| formula | case | functional | result |
|---|---|---|---|
| [WO3(C2H4NO2)(C2H5NO2)]⁻(aq) | distorted octahedral, singlet, ligand bound by 1 amine N and 2 carboxyl O, protonated at amine N; ligand, in any protonation state: glycinate | ωB97M-V/SMD//B3LYP-D4 with no outer waters | IAO partial charge of W 1.97 e; IAO charge on the C2H5NO2 ligand 0.07 e; IAO charge on the C2H4NO2 ligand -0.50 e; mean intrinsic atomic orbital (IAO) charge per oxo group -0.84 e; most positive IAO partial charge among the hydrogen atoms 0.378 e |
| [WO2(H2PO4)2(OH)(H2O)]⁻(aq) | distorted octahedral, singlet, ligand bound by 2 phosphoryl O, protonated at phosphoryl O ×4; ligand, in any protonation state: phosphate | ωB97M-V/SMD//B3LYP-D4 with no outer waters | IAO partial charge of W 2.06 e; average net charge per H2PO4 ligand from IAO population analysis -0.66 e; mean intrinsic atomic orbital (IAO) charge per oxo group -0.71 e; q_IAO(OH ligand) -0.41 e; q_IAO(H2O ligand) 0.11 e; most positive IAO partial charge among the hydrogen atoms 0.443 e |